Computed values

Zr2Ni2P3 (No. 12), (1 0 0) surface plane, spin polarization neglected / r²SCAN / WF 4.71 eV
Sc2MgZn3 (P4/mmm), (001) surface / r²SCAN / WF 3.43 eV